First-principles data

We ran HSE06 on a (100)-oriented surface of Ir2Fe (C2/m) (d_slab = 4.7 Å) (remark: not the ground state; doubtful) and found that its work function is 5.03 eV. We ran r2SCAN on the (110) surface of Co3CuAl2 (P4mm) (7.9 Å film) and found that its work function is 4.68 eV.